[RPBE//rev-vdW-DF2] CH₃ adsorbed on the Co/Si-terminated (100) surface of CoSi precovered with Co at 20.5 nm⁻², slab area 1.17 × 10⁻¹⁴ cm² per cell (remark: the same calculation in rev-vdW-DF2 missed its lab check on clean surfaces): energy of adsorption (negative = exothermic) = -1.78 eV, adsorption energy difference from the bare surface (positive if weaker) = 0.01 eV
[r²SCAN+rVV10] aminated monoclinic HfO2(001), with 3.8 bridging NH2 and 3.8 bridging OH per nm², loss peak (mostly the O-H stretch of hydrogen-bonded OH bonded to two Hf) in the infrared difference spectrum (after less before, reacting groups only, field normal to the surface, 20 cm-1 line width) of the step N-H* + HfCl4 → N-HfCl3* + HCl, 1.1 nm² cell (remark: not checked against measurements; the product may have lower forms): lost infrared intensity, normalised to one cell and quoted for a single line of matching height = 4.7 km/mol